K2PdC2 (No. 164)
functional: PET-OMAD-S (machine-learned potential)
bulk elastic modulus: 36 GPa

ScAlP2 (No. 156)
functional: GGA-PBEsol
bulk elastic modulus: 73 GPa